## LiCaPb2 (Fm-3m, #225)
r2SCAN meta-GGA results
formation energy per atom: -0.45 eV atom⁻¹

## SmAu4Hg2 (I4/mmm, #139)
r2SCAN meta-GGA results
remark: 4f moments left out
magnetic moment: 0.00 μB/atom

## RhPtGe (Pnma)
r2SCAN meta-GGA results
bulk modulus K: 205 GPa

## Rb9Mn2Se4Br5 (I4/mmm, #139)
r2SCAN+rVV10 results
mass density: 3.53 g/cm^3
formation energy with respect to competing phases: 50 meV atom⁻¹
cohesive energy: 3.21 eV atom⁻¹

## MnV2O4 (I41/a, #88)
r2SCAN+U results
computed minimum direct energy gap: 1.39 eV

## Pt2HfIn (P63/mmc, #194)
r2SCAN meta-GGA results
formation energy per atom: -0.93 eV atom⁻¹

## Li2Ni2ZnGa3 (Pn-3m, #224)
DFT (PBE) results
computed E_gap: 0.00 eV

## lithium metaborate (I-42d, #122)
r2SCAN0 results
magnetic moment: 0.00 μB/atom

## MnTa2O5F2 (I-4m2, #119)
r2SCAN+U results
formation energy per atom: -3.08 eV atom⁻¹

## Ti4MoB2As (I4/mcm, #140)
r2SCAN meta-GGA results
cell volume per atom: 13.2 A^3/atom

## MnCrO4 (I41/a)
r2SCANh results
maximum on-site magnetic moment: 2.58 μ_B
saturation magnetisation μ_0M_s: 1.05 T
lowest energy among non-FM spin configurations, referenced to FM: 5 meV per magnetic atom
lab value: Mn0.5Cr0.5O2 (alloy, orthorhombically distorted rutile, CaCl2 type, Pnnm): saturation moment per atom 0.107 μB

## Ga(SO4)F (Cm, #8)
r2SCAN+rVV10 results
mass density: 3.63 g/cm^3
formation energy with respect to competing phases: 39 meV atom⁻¹
cohesive energy: 4.51 eV atom⁻¹